When CdGaAlSiAs4 (I-4) is calculated with r²SCANh, the static dielectric constant κ is 12.

When ZnMg2P2 (P3m1) is calculated with r²SCAN, the static dielectric constant κ is 23.

We ran r²SCANh on ordered KTa0.25Nb0.75O2F2 (P2/c) and found that its static dielectric constant κ is 82.

When AlCd2KTe4 (I-42m) is calculated with r²SCAN+rVV10, the static dielectric constant κ is 13.